Compound  Symmetry  Functional  Result
tetragonal V5W2Fe  I4/mmm, tetragonal  r2SCAN  maximum integrated spin magnetization within an atomic sphere 2.07 μ_B
tetragonal ScCo2NiB  P4/mmm, tetragonal  r2SCAN  maximum integrated spin magnetization within an atomic sphere 1.19 μ_B; average spin splitting in the highest 1 eV of occupied states 0.293 eV; splitting between spin-up and spin-down bands averaged over the bottom 1 eV of empty states 0.37 eV; largest transport spin polarization 6 %; stabilization energy of the best altermagnetic state over the best competing magnetic state 5.0 meV per magnetic atom
tetragonal MnTi4N5  I4/mmm, tetragonal  r2SCAN  maximum integrated spin magnetization within an atomic sphere 3.42 μ_B
Mg5MnO6  C2/m  r²SCAN+U  maximum integrated spin magnetization within an atomic sphere 4.22 μ_B
monoclinic TiNbO4  C2/m, monoclinic  r²SCAN+U  maximum integrated spin magnetization within an atomic sphere 0.62 μ_B
Zr2CoPt3Si4  P-4m2  r2SCAN  maximum integrated spin magnetization within an atomic sphere 0.94 μ_B
hexagonal Hf3FeAl3Si2  P-62m, hexagonal  r2SCAN  maximum integrated spin magnetization within an atomic sphere 0.99 μ_B
monoclinic CaPd3F9  Cc, monoclinic  r2SCAN  maximum integrated spin magnetization within an atomic sphere 1.23 μ_B; average spin splitting in the highest 1 eV of occupied states 0.015 eV; splitting between spin-up and spin-down bands averaged over the bottom 1 eV of empty states 0.025 eV; stabilization energy of the best altermagnetic state over the best competing magnetic state 3.9 meV per magnetic atom
Co4(C2O4)(PO4)2·2H2O  P21/c  r²SCAN+U+rVV10  maximum integrated spin magnetization within an atomic sphere 2.60 μ_B; stabilization energy of the best altermagnetic state over the best competing magnetic state -1.4 meV per magnetic atom
Y4FeGa6Ge6  Im-3m  r2SCAN  maximum integrated spin magnetization within an atomic sphere 2.38 μ_B
γ-iron disilicide  -  r2SCAN  maximum integrated spin magnetization within an atomic sphere 0.93 μ_B
monoclinic In2CrZr2Se6  C2/m, monoclinic  r²SCAN+rVV10  maximum integrated spin magnetization within an atomic sphere 3.39 μ_B